Cu$_{2}$GaTe$_{3}$ (Cc) by r²SCAN+rVV10 -> N(E$_{F}$) with SOC 0.39 per eV per atom
ordered Mg$_{0.25}$Hg$_{0.5}$Cd$_{0.25}$Se (I$\bar{4}$2m) by r²SCAN+rVV10 shifted to the HSE06 gap -> n(0) 2.68, ε$_{∞}$ 7.17, n at 589 nm 2.85, birefringence in the long-wavelength limit 0.027, birefringence value (Δn) at λ = 589 nm 0.005, direct absorption onset at α = 1 μm⁻¹ 1.17 eV